DFT results

Ru8CuAl7 (I4/mmm) | DFT (PBEsol) | ΔE_f -0.49 eV/atom
NbCo2Al (P4/mmm) | DFT (r2SCAN) (remark: without LO-TO splitting) | highest Γ-point phonon frequency 359 cm^-1
NaSr2LaTi4O12 (P-42m), -0.8% biaxial strain in the (001) plane | r2SCAN+D3(BJ) | total energy per atom referenced to zero strain 1.599 meV per atom | ⟨σ_∥⟩ (tension positive) -2.780 GPa
3C-carborundum | GW (G0W0 from PBEsol) | calculated lowest direct bandgap 5.610 eV; vs measured: smallest direct gap 6.0 eV (3C, 298 K)